* HfSTe, atomically thin sheet, +0.5% in-plane biaxial strain: MACE-MPA-0 (machine-learned potential) energy relative to the unstrained cell 0.401 meV/atom, mean in-plane stress, positive in tension 0.301 N/m
* orthorhombic lanthanum lutetium oxide, uniaxial strain ε = +3% along [010]: SevenNet-l3i5 (machine-learned potential) energy relative to the unstrained cell 5.737 meV/atom, uniaxial stress, positive in tension 4.029 GPa
* MgSiN2 (magnesium silicon nitride) (space group R3m, #160), -1.5% equibiaxial strain in (0001): HSE06@PBE calculated band gap 3.00 eV; vs experiment: unstrained MgSiN2 (Pna21): band gap = 5.6 eV (X-ray emission and absorption)
* Mn2PtPd (space group Pmmm): LDA (VWN) calculated band gap 0.00 eV